Computed values

Calculations on CuTh2(PO4)3 in C2/c with r²SCAN yield a 3p-projected electron count per P site in the occupied bands of 1.0, an occupied P 3p band centre relative to the VBM of -6.88 eV, a 2p-projected electron count per O site in the occupied bands of 4.9 and an occupied O 2p band centre relative to the VBM of -4.60 eV.
Calculations on rhombohedral CoPuF6 in R-3, No. 148 with r²SCAN+U yield an energy separation between the spin-up and spin-down valence band maxima of 0.98 eV and an absolute difference between majority- and minority-spin CBM energies of 0.96 eV.
With HSE, we obtain for monoclinic AmGe(PO4)2 in C2/m, No. 12 a computed energy band gap of 1.7 eV.
With r²SCAN, we obtain for monoclinic Hf2ZrNi3PdAs4 in Pm, No. 6 a mean Bader atomic volume of hafnium of 13.5 Å3, a mean Bader atomic volume of zirconium of 13.9 Å3, a mean Bader atomic volume of nickel of 13.1 Å3, a mean Bader atomic volume of palladium of 18.9 Å3 and a mean Bader atomic volume of arsenic of 20.8 Å3.
With r²SCAN, we obtain for orthorhombic BaBiO(BO3) in Pnma, No. 62 an energy spacing of the two uppermost valence bands of 0.00 eV.
Calculations on orthorhombic CaIrIn4 in Cmcm, No. 63 with r²SCAN yield an imaginary part of the interband dielectric function at 3 eV of 11 and an imaginary part of the interband dielectric function at 5 eV of 5.9.
With r²SCAN, we obtain for orthorhombic CaBi2SnO8 in Cmmm, No. 65 an average Ca Bader charge of 1.61 e, an average Bi Bader charge of 2.62 e, an average Sn Bader charge of 2.61 e and an average O Bader charge of -1.18 e.
With r²SCAN, we obtain for orthorhombic La2RhIrGe4 in Amm2, No. 38 a CIE L* of 73, a CIELAB a* (+ red, − green) of 1, a color parameter b* of 5 and a chroma in the CIE L*a*b* colour space of 5.
With r²SCAN, we obtain for orthorhombic CuAu5In2 in Pbam, No. 55 an imaginary part of the interband dielectric function at 0.5 eV of 110, an imaginary part of the interband dielectric function at 0.75 eV of 43, an imaginary part of the interband dielectric function at 1 eV of 25, an imaginary part of the interband dielectric function at 1.25 eV of 19, an imaginary part of the interband dielectric function at 1.5 eV of 17 and an imaginary part of the interband dielectric function at 2 eV of 13.
With r²SCAN, we obtain for rhombohedral AuInGa2 in R3m, No. 160 a ρλ product along the least favorable axis of 10.6 ×10⁻¹⁶ Ω m².
With r²SCAN, we obtain for tetragonal thorium oxyselenide in P4/nmm, No. 129 an electron effective mass m* of 0.51 m_0.
Calculations on orthorhombic Ca2Mg2Cu in Ibam, No. 72 with r²SCAN yield an imaginary part of the interband dielectric function at 0.5 eV of 100, an imaginary part of the interband dielectric function at 0.75 eV of 61, an imaginary part of the interband dielectric function at 1 eV of 39, an imaginary part of the interband dielectric function at 1.25 eV of 20, an imaginary part of the interband dielectric function at 1.5 eV of 16 and an imaginary part of the interband dielectric function at 2 eV of 7.2.
With r²SCAN, we obtain for MnPt6Zn5 in Cmmm a plasma energy of 5.16 eV, a r.m.s. Fermi speed of 7.89 ×10⁵ m/s, a ρ0 × λ of 15.5 ×10⁻¹⁶ Ω m², a lowest plasma frequency ωp of 4.03 eV, a maximum Drude plasma frequency of 6.50 eV and a ρ × λ (best axis) of 10.3 ×10⁻¹⁶ Ω m².
With r²SCAN+rVV10 shifted to the HSE06 gap, we obtain for hexagonal LiClO4·3H2O in P6_3mc, No. 186 a refractive index extrapolated to infinite wavelength of 1.54, a high-frequency dielectric constant of 2.36, an index of refraction at 589 nm of 1.55, a zero-frequency electronic birefringence Δn(0) of 0.037, a double refraction for 589 nm light of 0.037 and a V-number of 82. When it is measured, the refractive index is 1.44 (hexagonal, at 532 nm, along c).
Calculations on tetragonal EuMnNH2 in P4/mmm, No. 123 with r²SCAN yield a density of states at the Fermi level of 0.44 per eV per atom.
Calculations on Rb3CePr2S6 in C2/m with r²SCAN+rVV10 (remark: 4f levels left out) yield a computed energy band gap of 0.7 eV.